formula; space group; method; remark; formation energy [eV/atom]; measured
zinc-blende SrO; -; TPSS; -; -2.6; SrO (Fm-3m): formation enthalpy -590.4 kJ/mol, or -3.06 eV/atom (298 K)
K2TaNbO6; Amm2; LAK; doubtful: it includes the strain energy of another functional's geometry; -2.9; -